Calculated properties

formula; space group; theory; result
hexagonal lead scandium zirconium nitride (Pb2Sc5Zr2N6); P6_3/mmc; r2SCAN+rVV10; "shear modulus 96 GPa; Young's modulus 232 GPa"
tetragonal ThZnAsN; P4/nmm; r2SCAN+rVV10; net magnetic moment 0.00 μB per atom